Computed values

Q: What does PW6B95-D3(BJ)//ωB97X-D3(BJ) give for the metathesis reaction Sn(CH3)4 + SiCl(CH3)3 → Sn(CH3)3Cl + Si(CH3)4 in the gas phase (remark: not checked against measurements)?
A: The reaction enthalpy ΔH_r (298 K) is -18.0 kJ/mol.

Q: What does ωB97M-V//ωB97X-D3(BJ) give for the metathesis reaction SnH(CH3)3 + BH3 → SnH2(CH3)2 + BH2CH3 in the gas phase (remark: not checked against measurements)?
A: The reaction enthalpy ΔH_r (298 K) is -32.9 kJ/mol, the Gibbs free energy change for the reaction at 100 °C and 1 bar is -40.6 kJ/mol, the Gibbs free energy change for the reaction at 200 °C and 1 bar is -42.9 kJ/mol, the Gibbs free energy change for the reaction at 300 °C and 1 bar is -45.2 kJ/mol and the Gibbs free energy change for the reaction at 400 °C and 1 bar is -47.5 kJ/mol.

Q: What does CCSD(T)//ωB97X-D3(BJ) give for the abstraction reaction RhCl(CO)2 + GeH3 → Rh(CO)2 + GeH3Cl in the gas phase (remark: the same calculation in ωB97M-V missed its lab check on transition metals' reaction enthalpies)?
A: The reaction enthalpy ΔH_r (298 K) is -30.3 kJ/mol.

Task: estimate the CCSD(T)//ωB97X-D3(BJ) result for the gas-phase ligand exchange SiHI2CH2CH3 + Zn(C2H5)2 → SiI2(CH2CH3)2 + ZnH(C2H5) (remark: not checked against measurements).
Answer: reaction enthalpy ΔH_r (298 K) -35.8 kJ/mol